DFT results

crystal  space group  case  method  remark  result
ReMo3S8  P-6m2, no. 187  -  DFT (LDA)  -  electronic density of states near the Fermi level (within about 0.4 eV) 0.264 states/eV per atom
Y<sub>3</sub>Sc<sub>2</sub>InN<sub>6</sub>  P2/m, #10  -1.5% uniaxial strain along [100]  HSEsol  -  theoretical electronic band gap 1.42 eV
GeBiSbS<sub>4</sub>  Cm, #8  -  optB88-vdW  -  formation energy -0.52 eV/atom
SnBrI  -  nanosheet, on the lattice of PbBrI  DFT-PBE  doubtful  electron affinity 4.36 eV